{"compound": "zinc-blende GaAs", "space_group": "F-43m", "system": "O on As's site next to Si on Ga's site, charge +1, spin 1/2, about C1 symmetry", "method": "DD-PBE0 on HSE06 geometries", "remark": "this charge is never the stable one", "total spin population on the As atoms [electrons]": 0.31, "total spin population on the Ga atoms [electrons]": 0.61, "total spin population on the O atoms [electrons]": 0.07, "total spin population on the Si atoms [electrons]": 0.01}
{"compound": "SiO2 on pseudomorphic Si0.5Ge0.5(001) with the in-plane lattice constant of Si", "system": "Si dangling bond (backed by two Si and one Ge, a model of the Pb1 centre) near the interface, 1.0 Å into the Si0.5Ge0.5 from interface 1, total charge -1, reaction: Si-H + H in a bond of the channel → bare Si + H2", "method": "r2SCAN + transition-state theory with a kT/h prefactor", "remark": "one path at one site in one model; the bonds that change differ from those named; the same calculation in HSE06 missed its lab check", "log10(kf/s⁻¹) with zero-point energy correction at 125 °C": 0.2, "log10(kf/s⁻¹) with zero-point energy correction at 400 °C": 5.6}
{"compound": "a single Mo adatom on Al(111) with Sn in a quarter of its top layer", "method": "GGA-PBEsol", "remark": "not checked against measurements; a lower route may have been missed; the adatom is metastable, as it's lower once it enters or rearranges the surface; the adatom is partly embedded, or the surface buckles under it; the added element's arrangement is assumed", "hopping barrier along the easiest diffusion direction [eV]": 1.208, "surface exchange barrier [eV]": 0.349}
{"compound": "the transition state of the gas-phase oxidative addition Co(CO)3 + CH4 → CoH(CH3)(CO)3", "system": "doublet path", "method": "ωB97X-D3(BJ)", "imaginary frequency ν‡ (absolute value) [cm-1]": 565, "overall charge on the first reactant's atoms by Hirshfeld (stockholder) partitioning [e]": 0.10, "net spin population on the first reactant fragment": 1.03}
{"compound": "monoclinic InGaZnO4 (indium gallium zinc oxide)", "space_group": "P2/m", "system": "Al–O defect pair (Al_{Ga}–O_{i}), with its cations ordered, net spin 1 μB at charge +1 and 0 μB at charge 0", "method": "HISS", "remark": "such values missed their lab check", "vertical PL energy, conduction band electron captured by the defect at q = +1 [eV]": 1.18, "E_abs for hole photoemission to the valence band from q = +1 (vertical) [eV]": 2.86}
{"compound": "amorphous In-Ga-Zn oxide (In:Ga:Zn = 1:2:1)", "system": "12 O atoms (those within 4 Å of the defect) at an O vacancy (charge 0; the missing O was bonded to 1 In and 2 Ga; nearest metals Ga at 1.6 Å, Ga at 1.6 Å, In at 2.9 Å, Ga at 3.1 Å and Zn at 3.1 Å)", "method": "r²SCAN", "remark": "not checked against measurements; a learned potential made the glass", "initial-state contribution to the mean oxygen 1s binding-energy shift from the same atoms in the absence of the defect [eV]": -0.02}
{"compound": "gaseous AlH(SiH3)", "system": "name: hydrido(silyl)aluminium", "method": "binary-encounter-Bethe (BEB) theory on G0W0 levels//ωB97X-D3(BJ)", "remark": "not checked against measurements", "total electron ionization cross section at 50 eV [Å²]": 9.43, "total electron ionization cross section at 70 eV [Å²]": 9.10, "total electron ionization cross section at 100 eV [Å²]": 8.18, "total electron ionization cross section at 200 eV [Å²]": 5.79, "total electron ionization cross section at 500 eV [Å²]": 3.11, "total electron ionization cross section at 1000 eV [Å²]": 1.82}
{"compound": "free-standing Hf0.5Zr0.5O2 slab (parent phase: monoclinic P21/c, orientation: (-111), cation layers: 6)", "system": "Hf and Zr in alternate planes, with 2 H2O taken up on each face, doped with 1 Ti for Hf per 44 Å² cell, dopants in the second cation layer at the face with the higher vacuum level before doping", "method": "r2SCAN+rVV10", "remark": "not checked against measurements; sensitive to the arrangement of H", "doping-induced change in the vacuum-level step (face with the higher undoped vacuum level minus face with the lower) [eV]": 0.18}
{"compound": "amorphous In-Ga oxide (In:Ga = 2:1)", "system": "O atom (bonded to 3 Ga; 2.60 Å from the defect) at an O vacancy (charge 0; the missing O was bonded to 2 In and 2 Ga; nearest metals Ga at 1.6 Å, Ga at 1.7 Å, In at 2.6 Å, In at 2.8 Å and Ga at 3.4 Å)", "method": "HSE06 on r2SCAN geometries", "remark": "such values missed their lab check; a learned potential made the glass; includes a lasting rearrangement of the glass", "C_Q(¹⁷O) [MHz]": 5.41}
{"compound": "amorphous InZnO_x (In/Zn = 5/1)", "system": "In atom (bonded to 5 O; 3.80 Å from the defect) at interstitial H (charge -1; as H on metal; nearest metals In at 1.9 Å, In at 2.0 Å, In at 2.9 Å, Zn at 3.1 Å and Zn at 3.4 Å)", "method": "HSE06 on r2SCAN geometries", "remark": "such values missed their lab check, which had only other elements; a learned potential made the glass; usually not the lowest form at this charge", "QCC C_Q for In-115 [MHz]": 213}
{"compound": "an extra Ni atom in borosilicate glass with four B to 15 Si", "system": "charge +1, mean over cells' lowest sites", "method": "r²SCAN", "remark": "the glass is a bond-switching model", "QB(Ni) [e]": 0.76, "net spin moment [μ_B]": 1}
{"compound": "amorphous In-Ga oxide (In:Ga = 1:5)", "system": "O atom (bonded to 3 Ga at 1.84 to 1.95 Å), defect-free, quenched sample 8", "method": "LAK on r2SCAN geometries", "remark": "such values missed their lab check; a learned potential made the glass", "C_Q(¹⁷O) [MHz]": 5.31}